Computed values

[r2SCAN meta-GGA] non-crystalline InGaZnO4 formed by cooling at 3 kelvin per picosecond, Zn atom (bonded to 4 O; 3.93 Å from the defect) at an O vacancy (charge 0; the missing O was bonded to 1 Ga and 3 Zn; nearest metals Ga at 1.6 Å, Zn at 1.8 Å, Zn at 1.8 Å, Zn at 3.1 Å and Ga at 3.4 Å) (remark: such values missed their lab check; a learned potential made the glass; the sign means little, as η is near 1): ⁶⁷Zn quadrupolar coupling constant C_Q = -19.2 MHz, EFG asymmetry parameter η = 1